DFT results

| Compound | System | Method | Remark | Result |
|---|---|---|---|---|
| reaction CH3CHC(O)CHCHCHCH* + O* → CH3CHC(O)CHCHCHC* + OH* on the Rh(111) surface | - | harmonic transition-state theory on rev-vdW-DF2 | this method missed its lab check on barriers | log10 k_fwd (s⁻¹ per site, unit coverages) at 200 °C 1.2; log10 k_fwd (s⁻¹ per site, unit coverages) at 300 °C 3.4; log10 k_fwd (s⁻¹ per site, unit coverages) at 400 °C 4.9; log10 of the reverse rate constant in s⁻¹ at 300 °C, per site at unit coverages 4.4 |
| TiN(111), with a full layer of O in the places of the next N, and H on one O in three | reaction OH* + EtOH → OEt* + H2O (EtOH = ethanol), 0.93 nm² cell | RPBE//r²SCAN+rVV10 | not checked against measurements | reaction energy from the separated reactants to the adsorbed products -0.06 eV; E(separated products) − E(separated reactants) 0.13 eV; gaseous product desorption energy 0.20 eV |
| amorphous mixed oxide of indium, gallium and zinc in the atomic proportions 5:1:3 | Zn atom (bonded to 5 O at 1.90 to 2.42 Å), pristine, quenched model 4 | r²SCAN | such values missed their lab check; a learned potential made the glass | ⁶⁷Zn quadrupolar coupling constant C_Q -26.0 MHz; asymmetry parameter of the nuclear quadrupole interaction 0.57 |
| the gas-phase dissociative electron attachment e⁻ + MoCl3I → MoCl2I + Cl⁻ | - | PBE0-D3(BJ)//ωB97X-D3(BJ) | not checked against measurements | thermochemical threshold at 0 K -0.04 eV |